First-principles data

Formula & System & Functional & Remark & Result \\
\hline
amorphous In-Ga-Zn-O (In:Ga:Zn = 3:1:2) & O atom (bonded to 3 In and 1 Zn at 1.95 to 2.23 Å), quenched structure 5, no defects & LAK on r2SCAN geometries & such values missed their lab check; a learned potential made the glass & quadrupole coupling C_Q of ¹⁷O -0.64 MHz \\
amorphous indium gallium oxide with an atomic In:Ga ratio of 2:1 & O atom (bonded to 4 In; 3.26 Å from the defect) at interstitial H (charge -1; as a hydroxyl; nearest metals In at 2.4 Å, In at 2.6 Å, In at 2.7 Å, In at 2.8 Å and Ga at 3.1 Å) & LAK on r2SCAN geometries & such values missed their lab check; a learned potential made the glass; metals trap two of the electrons, and in HSE06 such forms are almost never as stable as charge +1; the sign means little, as η is near 1 & quadrupole coupling C_Q of ¹⁷O 1.68 MHz \\
amorphous In-Ga-Zn-O (In:Ga:Zn = 2:1:2) & O atom (bonded to 3 In and 1 Zn; 3.76 Å from the defect) at interstitial H (charge +1; as a hydroxyl; nearest metals In at 2.6 Å, In at 2.7 Å, Zn at 2.7 Å, Zn at 2.8 Å and Zn at 3.0 Å) & HSE06 on r2SCAN geometries & such values missed their lab check; a learned potential made the glass & quadrupole coupling C_Q of ¹⁷O -1.68 MHz \\
low-density a-InGaZnO$_4$ (ρ = 5.24 g/cm³) & O atom (bonded to 1 In and 2 Ga; 3.54 Å from the defect) at an O vacancy holding one H (charge +1; as H on metal; the missing O was bonded to 2 In, 1 Ga and 1 Zn; nearest metals Ga at 1.8 Å, Zn at 2.0 Å, In at 2.5 Å, In at 3.1 Å and In at 3.7 Å) & LAK on r2SCAN geometries & such values missed their lab check; a learned potential made the glass & quadrupole coupling C_Q of ¹⁷O 5.13 MHz \\
amorphous In-Ga-Zn-O (In:Ga:Zn = 2:1:1) & O atom (bonded to 2 In and 1 Zn at 1.93 to 2.07 Å), quenched structure 7, no defects & HSE06 on r2SCAN geometries & such values missed their lab check; a learned potential made the glass & quadrupole coupling C_Q of ¹⁷O 4.76 MHz \\
amorphous indium zinc oxide with an atomic In:Zn ratio of 1:1 & O atom (bonded to 1 In and 3 Zn; 3.51 Å from the defect) at interstitial H (charge -1; as a hydroxyl; nearest metals Zn at 2.3 Å, In at 2.5 Å, In at 2.6 Å, In at 2.8 Å and In at 2.8 Å) & HSE06 on r2SCAN geometries & such values missed their lab check; a learned potential made the glass; metals trap two of the electrons, and in HSE06 such forms are almost never as stable as charge +1; includes a lasting rearrangement of the glass & quadrupole coupling C_Q of ¹⁷O 2.20 MHz \\
amorphous indium zinc oxide with an atomic In:Zn ratio of 1:3 & O atom (neighbours Zn at 1.97 Å (which has 4 O), Zn at 2.00 Å (4 O), In at 2.08 Å (5 O), In at 2.37 Å (5 O); 2.54 Å from the defect) at an O vacancy holding two H (charge 0; as two H on metals; the missing O was bonded to 3 In and 1 Zn; nearest metals In at 2.1 Å, Zn at 2.1 Å, In at 2.2 Å, In at 2.6 Å and Zn at 2.9 Å) & LAK on r2SCAN geometries & such values missed their lab check; a learned potential made the glass & quadrupole coupling C_Q of ¹⁷O -3.27 MHz; field-gradient asymmetry η 0.61 \\
amorphous In-Ga-Zn-O (In:Ga:Zn = 1:2:1) & O atom (bonded to 1 Ga and 3 Zn; to 1 Ga and 2 Zn without the defect; 2.95 Å from the defect) at interstitial H (charge -1; as H on metal; nearest metals Zn at 1.5 Å, Ga at 2.1 Å, In at 3.3 Å, Zn at 3.4 Å and Ga at 3.5 Å) & LAK on r2SCAN geometries & such values missed their lab check; a learned potential made the glass; usually not the lowest form at this charge; includes a lasting rearrangement of the glass & quadrupole coupling C_Q of ¹⁷O 3.97 MHz \\